Relaxed structures from a DFT study of Al(CH3)2 adsorbed on Al/Ir-terminated IrAl(110) precovered with 15.6 Ir per nm²

They can include metastable forms and reference structures, such as a clean host or a free molecule. Learned potentials proposed many of the starting structures, and made any amorphous part.

A slab (Al33C2H6Ir48), relaxed in rev-vdW-DF2 with the first 32 atoms held:
89
Lattice="10.4141 0 0 -3.4714 9.8185 0 0 0 25" pbc="T T F"
Ir 0.868 1.227 6
Al 3.471 1.227 6
Ir 6.075 1.227 6
Al 8.678 1.227 6
Al 0 3.682 6
Ir 2.603 3.682 6
Al 5.207 3.682 6
Ir 7.81 3.682 6
Ir -0.868 6.136 6
Al 1.736 6.136 6
Ir 4.339 6.136 6
Al 6.943 6.136 6
Al -1.736 8.591 6
Ir 0.868 8.591 6
Al 3.471 8.591 6
Ir 6.075 8.591 6
Al 0 0 8.126
Ir 2.603 0 8.126
Al 5.207 0 8.126
Ir 7.81 0 8.126
Ir -0.868 2.455 8.126
Al 1.736 2.455 8.126
Ir 4.339 2.455 8.126
Al 6.943 2.455 8.126
Al -1.736 4.909 8.126
Ir 0.868 4.909 8.126
Al 3.471 4.909 8.126
Ir 6.075 4.909 8.126
Ir -2.603 7.364 8.126
Al 0 7.364 8.126
Ir 2.603 7.364 8.126
Al 5.207 7.364 8.126
Ir 0.849 1.233 10.217
Al 3.483 1.247 10.248
Ir 6.074 1.231 10.21
Al 5.238 3.674 10.245
Ir -0.867 6.144 10.248
Al 1.735 6.131 10.244
Al -1.755 8.569 10.231
Ir 0.837 8.588 10.222
Al 3.442 8.562 10.194
Ir 6.053 8.585 10.238
Al 8.691 1.245 10.284
Al 0.033 3.691 10.267
Ir 2.64 3.68 10.27
Ir 7.842 3.683 10.264
Ir 4.347 6.136 10.252
Al 6.965 6.143 10.253
Ir 2.495 0.055 12.232
Ir 4.175 9.775 12.246
Ir 6.108 4.906 12.287
Ir 0.848 4.988 12.326
Ir 2.536 7.382 12.305
Ir 4.455 2.443 12.37
Ir -0.733 2.474 12.401
Al 7.087 2.451 12.441
Al 3.534 4.896 12.438
Ir 7.804 7.358 12.356
Al 1.575 9.761 12.356
Al 6.801 9.76 12.378
Al 1.865 2.523 12.474
Al -1.65 4.905 12.491
Al 5.195 7.345 12.474
Al -0.056 7.346 12.626
Ir 6.18 0.946 14.299
Ir 0.96 0.984 14.319
Ir 8.781 0.846 14.473
Ir 3.59 0.879 14.514
Ir 2.582 5.895 14.499
Ir 6.556 8.342 14.547
Ir 1.341 8.36 14.514
Ir 3.971 8.379 14.498
Ir 1.258 3.591 14.638
Ir 6.447 3.604 14.564
Ir 7.742 5.845 14.602
Ir 5.148 5.908 14.583
Ir 3.821 3.568 14.661
Ir 9.029 3.558 14.712
Ir -1.252 8.523 14.657
Ir 0.003 5.856 14.908
Al -1.652 7.009 16.545
H 1.411 5.696 17.083
C 0.352 5.987 17.054
H 0.339 6.968 17.575
H -0.202 5.244 17.652
H 6.974 7.628 18.238
C -2.422 7.221 18.328
H 7.932 6.255 18.853
H -1.829 7.912 18.946

A slab (Al33C2H6Ir48), relaxed in rev-vdW-DF2 with the first 32 atoms held:
89
Lattice="10.4141 0 0 -3.4714 9.8185 0 0 0 25" pbc="T T F"
Ir 0.868 1.227 6
Al 3.471 1.227 6
Ir 6.075 1.227 6
Al 8.678 1.227 6
Al 0 3.682 6
Ir 2.603 3.682 6
Al 5.207 3.682 6
Ir 7.81 3.682 6
Ir -0.868 6.136 6
Al 1.736 6.136 6
Ir 4.339 6.136 6
Al 6.943 6.136 6
Al -1.736 8.591 6
Ir 0.868 8.591 6
Al 3.471 8.591 6
Ir 6.075 8.591 6
Al 0 0 8.126
Ir 2.603 0 8.126
Al 5.207 0 8.126
Ir 7.81 0 8.126
Ir -0.868 2.455 8.126
Al 1.736 2.455 8.126
Ir 4.339 2.455 8.126
Al 6.943 2.455 8.126
Al -1.736 4.909 8.126
Ir 0.868 4.909 8.126
Al 3.471 4.909 8.126
Ir 6.075 4.909 8.126
Ir -2.603 7.364 8.126
Al 0 7.364 8.126
Ir 2.603 7.364 8.126
Al 5.207 7.364 8.126
Ir 0.874 1.221 10.222
Ir 6.082 1.215 10.226
Al 0.03 3.709 10.193
Ir 2.635 3.685 10.226
Al 5.231 3.697 10.209
Ir 7.843 3.684 10.222
Ir -0.878 6.138 10.242
Al 1.718 6.13 10.226
Al 6.925 6.133 10.23
Al 3.456 1.198 10.293
Al 8.664 1.203 10.288
Ir 4.332 6.142 10.254
Al -1.752 8.607 10.275
Ir 0.842 8.589 10.263
Al 3.444 8.597 10.266
Ir 6.047 8.589 10.274
Ir -0.684 2.484 12.249
Ir 4.492 2.464 12.266
Al 7.125 2.509 12.348
Ir 0.908 4.902 12.315
Ir 6.111 4.889 12.313
Ir 2.534 7.313 12.293
Ir 7.777 7.327 12.293
Al 10.281 0.005 12.434
Al 1.912 2.506 12.361
Ir 4.18 9.795 12.429
Al -1.71 4.914 12.46
Al 3.496 4.907 12.471
Al -0.102 7.383 12.463
Al 5.108 7.383 12.476
Ir -0.944 9.774 12.462
Al 1.59 9.802 12.495
Ir 0.805 1.523 14.314
Ir 6.013 1.547 14.347
Ir 8.601 1.615 14.486
Ir -0.477 3.891 14.498
Ir 4.733 3.942 14.513
Ir 7.362 3.946 14.496
Ir 2.136 3.983 14.514
Ir 6.13 6.422 14.525
Ir 0.916 6.468 14.514
Ir -2.925 8.688 14.509
Ir 3.361 1.683 14.615
Ir -1.663 6.339 14.579
Ir 3.555 6.39 14.581
Ir 2.284 8.689 14.626
Ir 4.91 8.724 14.74
Ir -0.331 8.707 15.067
Al 4.702 0.488 16.344
H -1.576 7.488 17.137
C -0.863 8.324 17.071
H -1.339 9.223 17.492
H 0.028 8.057 17.66
C 5.08 0.794 18.237
H 5.761 1.652 18.339
H 2.092 9.733 18.69
H 4.157 1.014 18.794

A slab (Al33C2H6Ir48), relaxed in rev-vdW-DF2 with the first 32 atoms held:
89
Lattice="10.4141 0 0 -3.4714 9.8185 0 0 0 25" pbc="T T F"
Ir 0.868 1.227 6
Al 3.471 1.227 6
Ir 6.075 1.227 6
Al 8.678 1.227 6
Al 0 3.682 6
Ir 2.603 3.682 6
Al 5.207 3.682 6
Ir 7.81 3.682 6
Ir -0.868 6.136 6
Al 1.736 6.136 6
Ir 4.339 6.136 6
Al 6.943 6.136 6
Al -1.736 8.591 6
Ir 0.868 8.591 6
Al 3.471 8.591 6
Ir 6.075 8.591 6
Al 0 0 8.126
Ir 2.603 0 8.126
Al 5.207 0 8.126
Ir 7.81 0 8.126
Ir -0.868 2.455 8.126
Al 1.736 2.455 8.126
Ir 4.339 2.455 8.126
Al 6.943 2.455 8.126
Al -1.736 4.909 8.126
Ir 0.868 4.909 8.126
Al 3.471 4.909 8.126
Ir 6.075 4.909 8.126
Ir -2.603 7.364 8.126
Al 0 7.364 8.126
Ir 2.603 7.364 8.126
Al 5.207 7.364 8.126
Ir 0.862 1.222 10.229
Ir 6.068 1.232 10.212
Al 1.754 6.13 10.224
Ir 4.357 6.13 10.246
Ir 0.841 8.584 10.215
Al 3.453 8.563 10.196
Ir 6.056 8.59 10.236
Al 3.471 1.235 10.252
Al 8.69 1.246 10.271
Al 0.028 3.677 10.257
Ir 2.631 3.678 10.267
Al 5.232 3.672 10.26
Ir 7.839 3.683 10.263
Ir -0.853 6.136 10.252
Al 6.97 6.146 10.258
Al -1.754 8.569 10.251
Ir 4.2 9.795 12.241
Ir 2.527 0.026 12.309
Ir 0.913 4.947 12.299
Ir 6.112 4.911 12.294
Ir 2.564 7.364 12.289
Al 1.607 9.766 12.325
Ir 4.402 2.424 12.378
Ir -0.752 2.464 12.376
Ir 7.792 7.356 12.365
Al 6.845 9.78 12.367
Al 1.844 2.488 12.502
Al 7.067 2.466 12.459
Al -1.647 4.914 12.471
Al 3.55 4.905 12.467
Al 5.194 7.345 12.463
Al -0.066 7.4 12.489
Ir 6.157 0.938 14.286
Ir 0.935 0.971 14.372
Ir 1.28 8.353 14.421
Ir 8.753 0.844 14.491
Ir -0.146 5.935 14.539
Ir 2.492 5.887 14.538
Ir 3.923 8.363 14.487
Ir 3.57 0.918 14.58
Ir 1.15 3.643 14.604
Ir 6.346 3.581 14.584
Ir 7.664 5.777 14.64
Ir 5.067 5.91 14.57
Ir 6.488 8.376 14.574
Ir 8.952 3.531 14.67
Ir 3.732 3.576 14.678
Ir -1.249 8.533 14.926
Al 7.638 7.313 16.533
C -0.711 8.611 16.995
H 0.314 9.009 17.038
H -0.66 7.645 17.534
H -1.354 9.313 17.549
H 6.058 6.656 18.399
C 7.041 7.149 18.383
H 6.942 8.137 18.857
H 7.74 6.545 18.981

A slab (Al33C2H6Ir48), relaxed in rev-vdW-DF2 with the first 32 atoms held:
89
Lattice="10.4141 0 0 -3.4714 9.8185 0 0 0 25" pbc="T T F"
Ir 0.868 1.227 6
Al 3.471 1.227 6
Ir 6.075 1.227 6
Al 8.678 1.227 6
Al 0 3.682 6
Ir 2.603 3.682 6
Al 5.207 3.682 6
Ir 7.81 3.682 6
Ir -0.868 6.136 6
Al 1.736 6.136 6
Ir 4.339 6.136 6
Al 6.943 6.136 6
Al -1.736 8.591 6
Ir 0.868 8.591 6
Al 3.471 8.591 6
Ir 6.075 8.591 6
Al 0 0 8.126
Ir 2.603 0 8.126
Al 5.207 0 8.126
Ir 7.81 0 8.126
Ir -0.868 2.455 8.126
Al 1.736 2.455 8.126
Ir 4.339 2.455 8.126
Al 6.943 2.455 8.126
Al -1.736 4.909 8.126
Ir 0.868 4.909 8.126
Al 3.471 4.909 8.126
Ir 6.075 4.909 8.126
Ir -2.603 7.364 8.126
Al 0 7.364 8.126
Ir 2.603 7.364 8.126
Al 5.207 7.364 8.126
Ir 6.065 1.227 10.214
Al 8.673 1.241 10.208
Al -0.003 3.667 10.238
Ir 7.803 3.71 10.22
Ir -0.862 6.134 10.247
Ir 4.338 6.141 10.211
Al 6.961 6.172 10.202
Ir 6.075 8.617 10.226
Ir 0.87 1.216 10.259
Al 3.486 1.191 10.276
Ir 2.603 3.655 10.27
Al 5.192 3.663 10.262
Al 1.752 6.124 10.265
Al -1.711 8.594 10.256
Ir 0.878 8.574 10.269
Al 3.448 8.579 10.283
Ir 6.022 5.064 12.243
Ir 7.741 0.13 12.272
Ir 9.484 2.459 12.302
Al 6.922 2.609 12.35
Ir 0.84 4.868 12.301
Ir -2.616 7.414 12.313
Al 5.186 7.524 12.344
Ir 4.404 2.334 12.372
Al 1.765 2.358 12.43
Al 3.499 4.798 12.435
Al 8.656 4.929 12.442
Ir 2.586 7.291 12.392
Ir -0.805 9.755 12.401
Al 10.395 0.02 12.455
Al 0.046 7.288 12.481
Al 1.72 9.64 12.693
Ir 4.627 6.164 14.316
Ir 6.349 1.272 14.402
Ir 9.047 0.863 14.529
Ir 0.51 3.012 14.494
Ir 8.171 3.337 14.472
Ir 5.583 3.74 14.503
Ir 2.212 5.016 14.54
Ir 7.302 5.761 14.495
Ir -1.188 7.913 14.55
Ir 6.487 8.252 14.484
Ir 1.256 0.567 14.589
Ir 3.087 2.618 14.609
Ir -0.438 5.45 14.561
Ir 3.942 8.621 14.652
Ir 3.825 0.155 14.932
Ir 1.408 7.443 14.912
Al 2.29 9.296 16.23
C 4.093 0.585 17.093
C 1.313 7.279 17.068
H 3.989 1.675 17.163
H 1.708 6.278 17.288
H 0.286 7.381 17.441
H 3.264 0.056 17.581
H 4.971 0.416 17.799
H 1.941 7.923 17.754

A slab (Al33C2H6Ir48), relaxed in rev-vdW-DF2 with the first 32 atoms held:
89
Lattice="10.4141 0 0 -3.4714 9.8185 0 0 0 25" pbc="T T F"
Ir 0.868 1.227 6
Al 3.471 1.227 6
Ir 6.075 1.227 6
Al 8.678 1.227 6
Al 0 3.682 6
Ir 2.603 3.682 6
Al 5.207 3.682 6
Ir 7.81 3.682 6
Ir -0.868 6.136 6
Al 1.736 6.136 6
Ir 4.339 6.136 6
Al 6.943 6.136 6
Al -1.736 8.591 6
Ir 0.868 8.591 6
Al 3.471 8.591 6
Ir 6.075 8.591 6
Al 0 0 8.126
Ir 2.603 0 8.126
Al 5.207 0 8.126
Ir 7.81 0 8.126
Ir -0.868 2.455 8.126
Al 1.736 2.455 8.126
Ir 4.339 2.455 8.126
Al 6.943 2.455 8.126
Al -1.736 4.909 8.126
Ir 0.868 4.909 8.126
Al 3.471 4.909 8.126
Ir 6.075 4.909 8.126
Ir -2.603 7.364 8.126
Al 0 7.364 8.126
Ir 2.603 7.364 8.126
Al 5.207 7.364 8.126
Ir 0.842 1.246 10.219
Ir 6.058 1.228 10.212
Al 8.675 1.239 10.247
Al 0.033 3.693 10.245
Ir 7.818 3.699 10.245
Al 1.754 6.122 10.238
Ir 4.363 6.128 10.245
Al -1.751 8.598 10.224
Ir 0.856 8.572 10.23
Al 3.462 8.564 10.194
Ir 6.061 8.597 10.249
Al 3.454 1.226 10.265
Ir 2.623 3.67 10.264
Al 5.223 3.667 10.271
Ir -0.862 6.144 10.263
Al 6.96 6.149 10.267
Ir 4.202 9.81 12.24
Ir 2.431 0.051 12.28
Ir -0.821 2.488 12.305
Ir 0.943 4.925 12.322
Ir 6.11 4.906 12.334
Ir -2.611 7.436 12.347
Ir 2.595 7.36 12.289
Ir 4.382 2.393 12.38
Al 7.018 2.466 12.444
Al -1.641 4.922 12.436
Al 3.56 4.865 12.401
Al 1.602 9.751 12.358
Al 10.338 0.024 12.489
Al 0.007 7.383 12.475
Al 5.227 7.357 12.46
Al 1.778 2.427 12.624
Ir 6.223 0.937 14.316
Ir 8.888 0.87 14.422
Ir 2.629 5.815 14.489
Ir 7.842 5.858 14.527
Ir 1.414 8.313 14.488
Ir 4.032 8.363 14.466
Ir 3.655 0.765 14.61
Ir 9.088 3.537 14.639
Ir 6.516 3.609 14.618
Ir -0.001 5.901 14.599
Ir 5.2 5.911 14.615
Ir -1.173 8.3 14.567
Ir 6.606 8.306 14.581
Ir 1.255 3.576 14.747
Ir 3.924 3.583 14.71
Ir 1.038 0.77 14.957
Al 2.657 2.2 16.419
C 0.442 0.406 16.953
H 6.616 9.434 16.997
H 0.018 1.308 17.417
H 1.311 0.046 17.526
C 2.932 2.319 18.353
H 3.734 3.042 18.564
H 3.223 1.347 18.776
H 2.018 2.66 18.863

A slab (Al32Ir48), relaxed in rev-vdW-DF2 with the first 32 atoms held:
80
Lattice="10.4141 0 0 -3.4714 9.8185 0 0 0 25" pbc="T T F"
Ir 0.868 1.227 6
Al 3.471 1.227 6
Ir 6.075 1.227 6
Al 8.678 1.227 6
Al 0 3.682 6
Ir 2.603 3.682 6
Al 5.207 3.682 6
Ir 7.81 3.682 6
Ir -0.868 6.136 6
Al 1.736 6.136 6
Ir 4.339 6.136 6
Al 6.943 6.136 6
Al -1.736 8.591 6
Ir 0.868 8.591 6
Al 3.471 8.591 6
Ir 6.075 8.591 6
Al 0 0 8.126
Ir 2.603 0 8.126
Al 5.207 0 8.126
Ir 7.81 0 8.126
Ir -0.868 2.455 8.126
Al 1.736 2.455 8.126
Ir 4.339 2.455 8.126
Al 6.943 2.455 8.126
Al -1.736 4.909 8.126
Ir 0.868 4.909 8.126
Al 3.471 4.909 8.126
Ir 6.075 4.909 8.126
Ir -2.603 7.364 8.126
Al 0 7.364 8.126
Ir 2.603 7.364 8.126
Al 5.207 7.364 8.126
Ir 0.862 1.235 10.218
Ir 6.069 1.235 10.217
Al 1.755 6.134 10.239
Al 6.962 6.134 10.239
Al -1.765 8.565 10.198
Ir 0.836 8.588 10.23
Al 3.442 8.566 10.198
Ir 6.043 8.588 10.23
Al 3.482 1.243 10.287
Al 8.689 1.243 10.287
Al 0.037 3.68 10.256
Ir 2.641 3.681 10.27
Al 5.244 3.68 10.255
Ir 7.848 3.681 10.27
Ir -0.852 6.132 10.254
Ir 4.355 6.132 10.254
Ir 0.927 4.926 12.312
Ir 6.134 4.925 12.311
Ir 2.566 7.372 12.314
Ir 7.773 7.371 12.314
Ir -1.048 9.783 12.258
Ir 4.159 9.784 12.257
Ir -0.711 2.475 12.395
Ir 4.496 2.476 12.395
Al 1.559 9.771 12.374
Al 6.766 9.77 12.375
Al 1.908 2.467 12.473
Al 7.115 2.467 12.473
Al -1.636 4.902 12.469
Al 3.571 4.902 12.469
Al -0.015 7.359 12.475
Al 5.192 7.359 12.475
Ir 0.976 0.967 14.316
Ir 6.184 0.966 14.317
Ir 3.584 0.857 14.48
Ir 8.791 0.856 14.481
Ir 1.351 8.349 14.51
Ir 6.558 8.348 14.511
Ir -1.232 8.387 14.511
Ir 3.975 8.386 14.511
Ir 1.271 3.625 14.602
Ir 6.478 3.625 14.601
Ir -0.022 5.927 14.592
Ir 2.614 5.886 14.551
Ir 5.185 5.926 14.591
Ir 7.821 5.886 14.551
Ir 3.851 3.568 14.694
Ir 9.058 3.567 14.694
